Crystal & Symmetry & Functional & Result \\
\hline
Ni5IrZn4 & P4/mmm & r²SCAN & theoretical band gap with spin-orbit coupling 0.00 eV \\
CsTl2InCl6 & R-3 & HSE06 & theoretical least direct gap 4.88 eV; theoretical band gap with spin-orbit coupling 4.69 eV; theoretical least direct gap with spin-orbit coupling 4.70 eV \\
CaPt3 & R-3m & r²SCAN & permittivity at 633 nm (ε1) -10; permittivity at 633 nm (ε2) 23 \\
MnAuI6 & C2/m & r2SCAN+U+rVV10 & states at Fermi level with spin-orbit coupling 0.49 per eV per atom \\
Cd2OBrF & C2/m & r²SCAN & mean Bader charge (Cd) 1.28 e; mean Bader charge (O) -1.21 e; mean Bader charge (Br) -0.57 e; mean Bader charge (F) -0.79 e \\
Sr2RhBiN & P4/mmm & r2SCAN+rVV10 & field gradient Vzz (Sr) -3.85 ×10²¹ V/m²; field gradient's asymmetry (Sr) 0.74; quadrupole coupling size (Sr) 28.4 MHz; highest NQR line (Sr) 4.52 MHz; field gradient Vzz (Rh) -15.8 ×10²¹ V/m²; field gradient's asymmetry (Rh) 0.00 \\
Ba2ThUS6 & P21/c & r2SCAN+rVV10 & volume 28.9 Å³ per atom \\
CsCdGaBr4 & P21/m & r2SCAN+rVV10 & electron mass (along b) 0.63 m_e; electron mass (at 2° from a) 1.1 m_e; electron mass (at 2° from the normal to the ab plane) 2.1 m_e \\